- hcp Cu (P63/mmc), (0001) surface, 10.3 Å film: DFT-PBE E_vac − EF 4.75 eV; vs observed: Cu (Fm-3m): work function 4.46 eV (mean of literature values, contact potential)
- AuCuSn₈ (C222, no. 21), (010) face, 17.7 Å thick layer: PBE+rVV10L E_vac − EF 4.06 eV
- MnFeNi₂ (Pmmm, no. 47), (110) face, 8.3 Å thick layer: optB88-vdW E_vac − EF 4.48 eV
- TiPtSe₂Te₂, chlorine at the tellurium position (ClTe) (next to 3 Ti) in a sheet, substituted fraction x = 1/8: DFT (r2SCAN) (remark: doubtful) E_vac − EF 5.14 eV